{"compound": "LuCrCoSi₂", "space_group": "P4/nmm, No. 129", "system": "double counting: fixed, bands: pbesol, kelvin: 600", "method": "PBEsol+DMFT at 600 K with a fixed double counting", "magnetic ions' share of the states at the poorer edge of the gap by DMFT, taken as 0 if there is no gap or a wide band sets it [%]": 0.00}
{"compound": "Cr3S4", "space_group": "I41/amd", "system": "double counting: fixed, bands: pbesol, kelvin: 300", "method": "PBEsol+DMFT at 300 K with a fixed double counting", "magnetic ions' share of the states at the poorer edge of the gap by DMFT, taken as 0 if there is no gap or a wide band sets it [%]": 0.00}
{"compound": "Ti2TaFe4Ru2Ge3", "space_group": "I4/mmm", "system": "double counting: fixed, bands: r2scan, kelvin: 600", "method": "r2SCAN+DMFT at 600 K with a fixed double counting", "magnetic ions' share of the states at the poorer edge of the gap by DMFT, taken as 0 if there is no gap or a wide band sets it [%]": 0.00}
{"compound": "Sm₂Mn₂Co₁₅", "space_group": "R3̄m, No. 166", "system": "j: 0.5, double counting: fixed, bands: r2scan, kelvin: 600", "method": "r2SCAN+DMFT at 600 K with J = 0.5 eV and a fixed double counting", "remark": "4f levels left out", "magnetic ions' share of the states at the poorer edge of the gap by DMFT, taken as 0 if there is no gap or a wide band sets it [%]": 0.00}
{"compound": "LiMgSc₅V₂N₈", "space_group": "P3m1, No. 156", "system": "double counting: fixed, bands: r2scan, kelvin: 600", "method": "r2SCAN+DMFT at 600 K with a fixed double counting", "magnetic ions' share of the states at the poorer edge of the gap by DMFT, taken as 0 if there is no gap or a wide band sets it [%]": 0.00}
{"compound": "CoPd₇S₂", "space_group": "P1, No. 1", "system": "j: 0.1, double counting: fixed, bands: pbesol, kelvin: 600", "method": "PBEsol+DMFT at 600 K with J = 0.1 eV and a fixed double counting", "magnetic ions' share of the states at the poorer edge of the gap by DMFT, taken as 0 if there is no gap or a wide band sets it [%]": 0.00}
{"compound": "LuFeSi₂", "space_group": "Cmcm, No. 63", "system": "double counting: fixed, bands: r2scan, kelvin: 600", "method": "r2SCAN+DMFT at 600 K with a fixed double counting", "magnetic ions' share of the states at the poorer edge of the gap by DMFT, taken as 0 if there is no gap or a wide band sets it [%]": 0.00}
{"compound": "SrMn₂Co₂Al₂Ge₂", "space_group": "P4mm, No. 99", "system": "double counting: fixed, kelvin: 600", "method": "r2SCAN+DMFT at 600 K with a fixed double counting", "magnetic ions' share of the states at the poorer edge of the gap by DMFT, taken as 0 if there is no gap or a wide band sets it [%]": 0.00}
{"compound": "Co2NiAl2", "space_group": "I4mm", "system": "double counting: fixed, bands: pbesol, kelvin: 600", "method": "PBEsol+DMFT at 600 K with a fixed double counting", "magnetic ions' share of the states at the poorer edge of the gap by DMFT, taken as 0 if there is no gap or a wide band sets it [%]": 0.00}
{"compound": "Fe₃O₄", "space_group": "Imma, No. 74", "system": "double counting: fixed, bands: pbesol, kelvin: 600", "method": "PBEsol+DMFT at 600 K with a fixed double counting", "magnetic ions' share of the states at the poorer edge of the gap by DMFT, taken as 0 if there is no gap or a wide band sets it [%]": 0.00}
{"compound": "VO", "space_group": "Pmmn, No. 59", "method": "r2SCAN+DMFT at 600 K", "magnetic ions' share of the states at the poorer edge of the gap by DMFT, taken as 0 if there is no gap or a wide band sets it [%]": 92}
{"compound": "Ti4SiN3", "space_group": "P63/mmc", "method": "PBEsol+DMFT at 600 K", "magnetic ions' share of the states at the poorer edge of the gap by DMFT, taken as 0 if there is no gap or a wide band sets it [%]": 0.00}
{"compound": "Fe₂CoNi", "space_group": "Fm3̄m, No. 225", "system": "double counting: fixed, bands: pbesol, kelvin: 600", "method": "PBEsol+DMFT at 600 K with a fixed double counting", "magnetic ions' share of the states at the poorer edge of the gap by DMFT, taken as 0 if there is no gap or a wide band sets it [%]": 0.00, "mean lasting moment of the Fe atoms by DMFT [μB]": 2.45}
{"compound": "Mn₃Si", "space_group": "Pm3̄n, No. 223", "system": "double counting: fixed, bands: pbesol, kelvin: 600", "method": "PBEsol+DMFT at 600 K with a fixed double counting", "magnetic ions' share of the states at the poorer edge of the gap by DMFT, taken as 0 if there is no gap or a wide band sets it [%]": 0.00}
{"compound": "CaPd₄Si₂", "space_group": "P4₂/mnm, No. 136", "method": "r2SCAN+DMFT at 600 K with a fixed double counting", "magnetic ions' share of the states at the poorer edge of the gap by DMFT, taken as 0 if there is no gap or a wide band sets it [%]": 0.00}
{"compound": "NbV₃Cr₄Al₄", "space_group": "P3̄m1, No. 164", "system": "double counting: fixed, bands: r2scan, kelvin: 600", "method": "r2SCAN+DMFT at 600 K with a fixed double counting", "magnetic ions' share of the states at the poorer edge of the gap by DMFT, taken as 0 if there is no gap or a wide band sets it [%]": 0.00}
{"compound": "VRuAs", "space_group": "P-62m", "system": "double counting: fixed, bands: pbesol, kelvin: 600", "method": "PBEsol+DMFT at 600 K with a fixed double counting", "magnetic ions' share of the states at the poorer edge of the gap by DMFT, taken as 0 if there is no gap or a wide band sets it [%]": 0.00}
{"compound": "Fe₂Rh₃Si", "space_group": "R3̄m, No. 166", "method": "r2SCAN+DMFT at 600 K with a fixed double counting", "magnetic ions' share of the states at the poorer edge of the gap by DMFT, taken as 0 if there is no gap or a wide band sets it [%]": 0.00, "mean lasting moment of the Fe atoms by DMFT [μB]": 2.57}
{"compound": "CsTi₃Bi₃", "space_group": "Immm, No. 71", "system": "double counting: fixed, bands: pbesol, kelvin: 600", "method": "PBEsol+DMFT at 600 K with a fixed double counting", "magnetic ions' share of the states at the poorer edge of the gap by DMFT, taken as 0 if there is no gap or a wide band sets it [%]": 0.00}
{"compound": "Zr₂TiC₃", "space_group": "P3̄m1, No. 164", "method": "PBEsol+DMFT at 600 K with a fixed double counting", "magnetic ions' share of the states at the poorer edge of the gap by DMFT, taken as 0 if there is no gap or a wide band sets it [%]": 0.00}
{"compound": "Ru2O5", "space_group": "Cmmm", "system": "double counting: following, bands: r2scan, kelvin: 600", "method": "r2SCAN+DMFT at 600 K", "magnetic ions' share of the states at the poorer edge of the gap by DMFT, taken as 0 if there is no gap or a wide band sets it [%]": 0.00}
{"compound": "CrV2O7", "space_group": "I-4m2", "system": "double counting: following, bands: r2scan, kelvin: 600", "method": "r2SCAN+DMFT at 600 K", "magnetic ions' share of the states at the poorer edge of the gap by DMFT, taken as 0 if there is no gap or a wide band sets it [%]": 0.00}
{"compound": "Cu₂NiSiS₄", "space_group": "Fmm2, No. 42", "system": "double counting: fixed, bands: r2scan, kelvin: 600", "method": "r2SCAN+DMFT at 600 K with a fixed double counting", "magnetic ions' share of the states at the poorer edge of the gap by DMFT, taken as 0 if there is no gap or a wide band sets it [%]": 0.00}
{"compound": "BaMoO₃", "space_group": "Pn3̄, No. 201", "method": "PBEsol+DMFT at 600 K", "magnetic ions' share of the states at the poorer edge of the gap by DMFT, taken as 0 if there is no gap or a wide band sets it [%]": 0.00}